Simulation summary

Q: What does optB88-vdW//rev-vdW-DF2 give for MoCp(CO)2(NO) adsorbed on Mo(111) (remark: the same calculation in rev-vdW-DF2 missed its lab check on binding energies)?
A: The harmonic free energy of adsorption at 10 Pa (200 °C) is -3.80 eV, the harmonic free energy of adsorption at 10 Pa (300 °C) is -3.47 eV and the harmonic free energy of adsorption at 10 Pa (400 °C) is -3.14 eV.

Q: What does r²SCAN+rVV10//rev-vdW-DF2 give for MoOCl$_{2}$ on the Mo/Si-terminated (110) surface of tetragonal MoSi$_{2}$ (remark: the same calculation in rev-vdW-DF2 missed its lab check on binding energies)?
A: The harmonic free energy of adsorption at 10 Pa (200 °C) is -3.02 eV, the harmonic free energy of adsorption at 10 Pa (300 °C) is -2.70 eV and the harmonic free energy of adsorption at 10 Pa (400 °C) is -2.39 eV.

Q: What does optB88-vdW//rev-vdW-DF2 give for BCl$_{3}$(ads) on Ni(111) (remark: the same calculation in rev-vdW-DF2 missed its lab check on binding energies)?
A: The harmonic free energy of adsorption at 10 Pa (200 °C) is 0.11 eV, the harmonic free energy of adsorption at 10 Pa (300 °C) is 0.35 eV and the harmonic free energy of adsorption at 10 Pa (400 °C) is 0.59 eV.

Q: What does rev-vdW-DF2 give for Pt(CH3)3Cp adsorbed on Si-terminated PtSi(011) (axes b < a < c) (remark: this method missed its lab check on binding energies)?
A: The harmonic free energy of adsorption at 10 Pa (200 °C) is 0.56 eV, the harmonic free energy of adsorption at 10 Pa (300 °C) is 0.84 eV and the harmonic free energy of adsorption at 10 Pa (400 °C) is 1.12 eV.

Q: What does RPBE//rev-vdW-DF2 give for CH2CCH2 adsorbed on Ir(211) (remark: the same calculation in rev-vdW-DF2 missed its lab check on binding energies)?
A: The harmonic free energy of adsorption at 10 Pa (200 °C) is -0.70 eV, the harmonic free energy of adsorption at 10 Pa (300 °C) is -0.42 eV and the harmonic free energy of adsorption at 10 Pa (400 °C) is -0.14 eV.

Q: What does RPBE//rev-vdW-DF2 give for AlH$_{3}$(ads) on Ru(0001) (remark: the same calculation in rev-vdW-DF2 missed its lab check on binding energies)?
A: The harmonic free energy of adsorption at 10 Pa (200 °C) is -1.87 eV, the harmonic free energy of adsorption at 10 Pa (300 °C) is -1.64 eV and the harmonic free energy of adsorption at 10 Pa (400 °C) is -1.40 eV.

Q: What does optB88-vdW//rev-vdW-DF2 give for adsorbed cyclo[CH(CH$_{2}$CH$_{3}$)CH$_{2}$CH$_{2}$CH$_{2}$CH$_{2}$] on the Ru/Si-terminated CsCl-type RuSi(110) surface (remark: the same calculation in rev-vdW-DF2 missed its lab check on binding energies)?
A: The harmonic free energy of adsorption at 10 Pa (200 °C) is 0.42 eV, the harmonic free energy of adsorption at 10 Pa (300 °C) is 0.69 eV and the harmonic free energy of adsorption at 10 Pa (400 °C) is 0.96 eV.

Task: estimate the optB88-vdW//rev-vdW-DF2 result for Al(CH3CH(CH2)CH3)2(N(CH3)2) adsorbed on Al-terminated γ-TiAl(110) (remark: the same calculation in rev-vdW-DF2 missed its lab check on binding energies).
Answer: harmonic free energy of adsorption at 10 Pa (200 °C) -0.38 eV, harmonic free energy of adsorption at 10 Pa (300 °C) -0.06 eV and harmonic free energy of adsorption at 10 Pa (400 °C) 0.25 eV

Task: estimate the rev-vdW-DF2 result for adsorbed cyclo-C(CHCH$_{3}$)CHCHCHCH on the (211) surface of rhodium (remark: this method missed its lab check on binding energies).
Answer: harmonic free energy of adsorption at 10 Pa (200 °C) -2.24 eV, harmonic free energy of adsorption at 10 Pa (300 °C) -1.94 eV and harmonic free energy of adsorption at 10 Pa (400 °C) -1.65 eV

Q: What does r²SCAN+rVV10//rev-vdW-DF2 give for Ti(N(CH3)2)3Cp adsorbed on Si/Ti-terminated C54-TiSi2(131) (axes a < b < c) (remark: the same calculation in rev-vdW-DF2 missed its lab check on binding energies; some starts fell apart, so it may be short-lived)?
A: The harmonic free energy of adsorption at 10 Pa (200 °C) is -0.55 eV, the harmonic free energy of adsorption at 10 Pa (300 °C) is -0.23 eV and the harmonic free energy of adsorption at 10 Pa (400 °C) is 0.09 eV.

Task: estimate the optB88-vdW//rev-vdW-DF2 result for adsorbed CH$_{3}$ on Al-terminated θ-CuAl$_{2}$(001) (remark: the same calculation in rev-vdW-DF2 missed its lab check on binding energies).
Answer: harmonic free energy of adsorption at 10 Pa (200 °C) -1.14 eV, harmonic free energy of adsorption at 10 Pa (300 °C) -0.92 eV and harmonic free energy of adsorption at 10 Pa (400 °C) -0.70 eV

Q: What does rev-vdW-DF2 give for Al(acac)I2* on Al/Ir-terminated IrAl(110) (acac: acetylacetonate) (remark: this method missed its lab check on binding energies; some starts fell apart, so it may be short-lived)?
A: The harmonic free energy of adsorption at 10 Pa (200 °C) is -0.84 eV, the harmonic free energy of adsorption at 10 Pa (300 °C) is -0.50 eV and the harmonic free energy of adsorption at 10 Pa (400 °C) is -0.16 eV.